Q: What does LDA give for the (110) face of cubic InAgAuY in F4̄3m, no. 216 (thickness t = 9.7 Å)?
A: The computed energy band gap is 0.00 eV.

Q: What does PET-MAD-S 1.6 (machine-learned potential) give for tetragonal Ag₅LaF₈ in I4̄m2, no. 119?
A: The Hill shear modulus is 7.66 GPa, the Young's modulus (Voigt–Reuss–Hill average) is 22.17 GPa, the C11 is 79.40 GPa, the C12 is 54.12 GPa, the C13 is 64.89 GPa and the C33 is 118.2 GPa.

Task: estimate the r2SCAN+rVV10 result for the Si_Ge defect in tetragonal TaHfGe in I4/mmm, no. 139 (on 1 of 10 sublattice sites).
Answer: density of states within about 0.4 eV of the Fermi energy 0.413 states/eV per atom

Q: What does MACE-MPA-0 (machine-learned potential) give for the Si_Ga defect (site 5 of 5) in trigonal AlGa₅N₃As₃ in P3m1, no. 156 (on 1 of 15 sublattice sites)?
A: The substitution energy E_sub is -0.48 eV.

Q: What does PBEsol give for the (111) surface of CrCo3 in Pm-3m (4.0 Å film) (remark: doubtful)?
A: The average distance from each atom to its closest neighbor is 2.320 Å, the geometric slab thickness excluding atomic radii is 1.913 Å and the shortest interatomic distance is 2.320 Å.

Task: estimate the BEEF-vdW result for the (110) surface of Au3Ag2 in P4/m (18.0 Å film).
Answer: density of states within about 0.2 eV of the Fermi energy 0.258 states/eV per atom

Task: estimate the PBEsol result for Ga substituting for Zn in ZnSnSi2O7 in C2/c (1 in 4).
Answer: net μ_spin per cell 0.926 μB and largest on-site spin moment 0.196 μB

Q: What does HSE06 give for a neutral Te vacancy (site 3 of 6) in Mg3Cd2HgTe6 in Cm (36-atom cell)?
A: The mean outward relaxation of the nearest neighbours around the defect is -0.056 Å and the maximum change in position of a host atom is 0.925 Å.

Q: What does HSE06 give for the neutral V_Ta defect in tetragonal TaSrNO₂ in P4mm, no. 99 (supercell of 30 atoms)?
A: The computed largest energy gap near the Fermi level is 1.034 eV, the computed energy of the lowest unoccupied state relative to the highest occupied state is 1.010 eV and the largest on-site spin moment is 2.442 μB.
Experimentally, undoped TaSrNO2 (perovskite, I4/mcm) has an optical gap of 2.1 eV (powder, 298 K, diffuse reflectance onset).

Task: estimate the vdW-DF-cx result for the (100) surface of Cu2InAlSe4 in I-42m (14.2 Å film).
Answer: ionization potential 4.70 eV

Q: What does BEEF-vdW give for the Pb_Mg defect in spinel Mg₂SiO₄ (on 1 of 8 sublattice sites) (remark: doubtful: it includes the strain energy of another functional's geometry)?
A: The substitution energy E_sub is 6.66 eV.

Task: estimate the PBEsol result for monoclinic HfGeO₄ in C2/c, no. 15 (remark: doubtful: it relaxed to a cell whose proportions differ from the given one's by over 8%).
Answer: computed largest energy gap near the Fermi level 4.064 eV and computed energy of the lowest unoccupied state relative to the highest occupied state 4.064 eV

Q: What does r2SCAN give for GdIr2Si2 in I4/mmm (remark: not the ground state)?
A: The average volume per atom is 16.6 Å³/atom.

Task: estimate the HSE06 result for the (010) face of monoclinic Sn₂Ni₃Sb₂ in Cm, no. 8 (thickness t = 6.0 Å).
Answer: computed energy band gap 0.00 eV

Q: What does r2SCAN give for orthorhombic B₅N₄As in Imm2, no. 44?
A: The density of states within about 0.4 eV of the Fermi energy is 0.018 states/eV per atom.

Task: estimate the mBEEF result for the neutral V_W defect (4-fold site) in monoclinic W₂BiAgO₈ in C2/m, no. 12 (supercell of 24 atoms).
Answer: net μ_spin per cell 2.001 μB and largest on-site spin moment 0.384 μB

Q: What does r2SCAN+rVV10 give for Mg substituting for Ag in Na2AgSbCl6 in R3 (1 in 4)?
A: The net μ_spin per cell is 1 μB and the largest on-site spin moment is 0.149 μB.

Q: What does HSE06 give for monoclinic ordered Ti₅Si₀.₅Ge₀.₅ in C2/m, no. 12 (remark: doubtful: it includes the strain energy of another functional's geometry)?
A: The E_form is -0.27 eV atom⁻¹.

Q: What does r2SCAN give for NiBiO4 in I41md?
A: The E_form is -0.90 eV atom⁻¹.

Q: What does HSE06 give for the (001) face of orthorhombic Au₂NiLa in Cmcm, no. 63 (thickness t = 7.5 Å)?
A: The workfunction is 4.00 eV.

Task: estimate the vdW-DF-cx result for tetragonal InY₂La in I4̄m2, no. 119.
Answer: density of states within about 0.2 eV of the Fermi energy 1.259 states/eV per atom and mean Fermi velocity ⟨vF⟩ 2.613 10⁵ m/s

Q: What does HSE06 give for the (110) face of tetragonal AuSrAs in I4₁md, no. 109 (thickness t = 12.4 Å) (remark: doubtful: this k-mesh is coarse for a metal)?
A: The conduction band minimum below the vacuum level is 3.30 eV.

Q: What does DD-r2SCANH give for the neutral Cd_Zn defect in trigonal ZnHg₃Cd₂S₆ in P3m1, no. 156 (supercell of 48 atoms)?
A: The computed largest energy gap near the Fermi level is 1.326 eV and the computed energy of the lowest unoccupied state relative to the highest occupied state is 1.326 eV.

Q: What does HSE06 give for the (11-20) surface of α-Ga2O3 in R-3c (10.0 Å film)?
A: The ionization potential is 8.20 eV.